hybrid DFT (HSE06) predicts that ordered Zr0.5Hf0.5O2 (I4_1/a) has a calculated band gap of 5.96 eV.
DFT (r2SCAN) gives ZnBiP (I2_12_12_1) a calculated band gap of 0.00 eV.
WC gives Sc3GaN (Pm-3m) a calculated band gap of 0.00 eV.
hybrid DFT (HSE06) gives Ga4P3Bi (R3m) a calculated band gap of 0.00 eV.